Simulation summary

Crystal; System; Theory; Zn-Cl distance (bond that the reaction forms) [Å]; Zn-Cl Mayer bond order (bond that the reaction forms)
intermediate in the gas-phase ligand-exchange reaction Rh(C2H5)2Cl + Zn(C2H5)2 → Rh(C2H5)3 + Zn(C2H5)Cl; singlet spin state, has both the bonds the reaction breaks and those it forms, lies off the path; ωB97X-D3(BJ); 2.47; 0.36